r²SCAN+rVV10 gives Cs8Au3I4 (C2/m) a mean atomic volume of 55.6 Å^3/atom.
r2SCAN gives Fe2Ti3V (P4/mmm, tetragonal) a mean atomic volume of 14.1 Å^3/atom.
r2SCAN predicts that BaLa2Ru (R-3m) has a mean atomic volume of 39.8 Å^3/atom.
r²SCAN+rVV10 predicts that C44H28LiN4 (P-1) has a mean atomic volume of 9.7 Å^3/atom.
r2SCAN predicts that V6Ru5Pt (Immm) has a mean atomic volume of 13.7 Å^3/atom.
r²SCAN+rVV10 gives AsS2Sr4 (Cmcm, orthorhombic) a mean atomic volume of 30.7 Å^3/atom.
r²SCAN+U predicts that CoFeMgO4 (P4122, tetragonal) has a mean atomic volume of 10.1 Å^3/atom.
r2SCAN predicts that NaSr2AmTi4O12 (P-42m) has a mean atomic volume of 11.6 Å^3/atom.